DFT results

aqueous-phase [Fe(NH$_{3}$)$_{2}$(H$_{2}$O)$_{4}$]2+ (OC-6 geometry, quintet) was studied in B3LYP-D4/C-PCM with no outer waters, where its r(Fe–NH₃) equals 2.160 angstrom and its Fe–O distance to the aqua ligand equals 2.205 angstrom.